First-principles data

Formula, Functional, Result
"GaAs (Tl knock-on, strain −0.2%)", PBEsol with the dimer method, barrier against return 0.115 eV
In knocked out of InAs, VASP (LDA), barrier against return 0.515 eV; pair's relaxation volume -13.2 Å³
"GaSb (Tl knock-on, strain +2.2%)", PBEsol with the dimer method, barrier against return 0.455 eV
"GaAs (Al knock-on, strain +2%)", PBEsol with the dimer method, barrier against return 0.418 eV
Hg knocked out of AlAs at −2.5% strain, PBEsol with the dimer method, barrier against return 0.0845 eV
Cd recoil in GaP, PBEsol with the dimer method, barrier against return 0.273 eV
Al knocked out of AlAs at +0.5% strain, VASP (LDA), barrier against return 0.533 eV; pair's relaxation volume -5.12 Å³
"AlAs (Cd knock-on, strain −1%)", PBEsol with the dimer method, barrier against return 0.332 eV